Computed values

orthorhombic dysprosium orthoaluminate, at a temperature of 300 K | DFT-r2SCAN | lattice thermal conductivity κL of an individual 100 nm crystallite along the a axis: 5.5 W/(m K) | intragranular κ_lat along the b axis (grain size 100 nm): 6.8 W/(m K) | κL ∥ c (within one 100 nm grain): 6.3 W/(m K)